Calculated properties

Crystal	Space group	System	Functional	Result
MnRuNiGa	F-43m, cubic	-	r2SCAN meta-GGA	length of lattice vector a 5.888 angstrom
WPd4Au	Pmmm, orthorhombic	-	DFT-LDA	calculated band gap Eg 0.00 eV
CeSbTe(100) slab	P4/nmm, tetragonal	slab thickness = 8.6 Å	PBEsol+SOC	magnetic moment 0.20 μB/atom
Ti2Pd3(110) slab	Cmcm, orthorhombic	slab thickness = 4.4 Å	DFT (PBEsol)	surface energy σ 1.94 J/m2